We ran GGA-PBEsol on KLaRu<sub>2</sub>O<sub>6</sub> (Amm2) (+2.4% (001) biaxial strain) and found that its distance from ruthenium to the furthest atom in its first coordination sphere is 2.075 angstrom and its lattice strain perpendicular to the (001) planes is -2.405 %.